First-principles data

According to rev-vdW-DF2, cyclo[C(CH3)CH2CH2CHCH] adsorbed on Ir(211) has a shortest bond from adsorbate C to surface Ir of 2.11 Å and a longest C-C bond length within the adsorbate of 1.55 Å.